compound; space group; functional; density of states within about 0.2 eV of the Fermi level [states/eV per atom]
AgAl5Ti; P4/mmm, #123; r2SCAN; 0.348